| Formula | Symmetry | System | Theory | Remark | Electron effective mass [m0] | experiment |
|---|---|---|---|---|---|---|
| rhombohedral BTO | R3m | - | r²SCAN | - | 0.95 | BaTiO3 (P4mm): electron mass 6.5 m_e (n-type) |
| ordered Ge0.5Si0.5O2 | P21 | - | r²SCAN | - | 0.53 | - |
| ordered Sc0.6Al0.4N | R-3m | - | GGA-PBEsol | - | 0.32 | - |
| BaPbHf2O6 | Pmm2 | - | LAK | - | 0.89 | - |
| Mo2SSe3 | - | sheet, +1.5% biaxial strain in its plane | rSCAN | - | 0.46 | - |
| TlCu3HfSe4 | P-43m | - | GGA-PBEsol | doubtful | 0.34 | - |
| ordered Na0.75Li0.25I | P-43m | - | r²SCAN | - | 0.36 | - |
| Pb2BiNbO6 | Pmm2 | - | GGA-PBE | - | 0.58 | - |
| ordered Sc0.5Al0.5N | R-3m | +1.2% equibiaxial strain in (10-10) | GGA-PBE | doubtful | 0.37 | - |
| cubic LAO | - | +1% equibiaxial strain in (111) | GGA-PBEsol | - | 0.55 | - |
| ordered Hf0.5Ti0.5Sn0.5Si0.5O4 | I-4m2 | 8 GPa | GGA-PBEsol | - | 2.03 | - |
| rhombohedral FeF3 | R-3c | +2.25% shear strain between [11-20] and [1-100] | GGA-PBEsol | doubtful | 5.17 | - |
| ordered GaSe0.75S0.25 | P3m1 | +2% uniaxial strain parallel to [1-100] | PBEsol+D3(BJ) | - | 0.11 | - |
| ordered W0.5Mo0.5O3 | P4mm | - | r²SCAN | doubtful | 0.25 | - |
| ordered MgS0.6Se0.4 | R3m | - | r²SCAN | - | 0.25 | - |
| Ba3Si6N4O9 | P3 | ε_biax = +3% in the (0001) plane, all other strains zero | GGA-PBEsol | - | 0.41 | - |
| fluorite-type lead(II) fluoride | - | -1.2% equibiaxial strain in (001) | GGA-PBE | - | 0.70 | - |
| W2MoO9 | Cmmm | -2% uniaxial strain parallel to [010] | GGA-PBEsol | doubtful: the gap is so narrow that the bands may be inverted | 0.22 | - |
| SnO (stannous oxide) | - | two-dimensional (2D) nanosheet, uniaxial strain of -1.5% parallel to the shortest primitive vector | r²SCAN | - | 0.99 | - |
| ordered Ta0.5Nb0.5N | C2 | uniaxial ε_[100] = -3.6%, ε⊥ = 0 | LDA | doubtful: the gap is so narrow that the bands may be inverted | 0.46 | - |
| AlBAs2 | I212121 | -3% uniaxial strain along [001], other dimensions held | GGA-PBEsol | - | 0.34 | - |
| MnSnCl6 | R3 | - | rev-vdW-DF2 | - | 1.13 | - |
| ordered Mg0.75Zn0.25Te | P-43m | ε_biax = +2% in the (111) plane, all other strains zero | TPSS | - | 0.17 | - |
| Ga3PAs2 | Pmm2 | +1% equibiaxial strain in (100) | GGA-PBEsol | - | 0.05 | - |